Calculated properties

| Compound | Space group | Case | Method | Remark | Result |
|---|---|---|---|---|---|
| orthorhombic Ba₄GeO | Cmcm | - | r²SCAN | the magnetic order is undecided | magnetization M 0.3 μB/atom |
| monoclinic Ti₅O₇ (titanium oxide) | C2/m | - | r2SCAN+U | - | maximum local magnetic moment 0.83 μB; μ_0M_s 0.00 T; magnitude of the spin polarisation of the Fermi-level density of states 0.00 % |
| cubic Ac₄Si₃ (actinium silicide) | I4̄3d | (100) facet | r2SCAN+rVV10 | - | work function 2.1 eV |
| monoclinic BaZnPO₄F | P2₁/c | - | PBEsol | - | D_calc 4.44 g cm⁻³; E_hull (compound itself excluded from the hull) 30 meV per atom |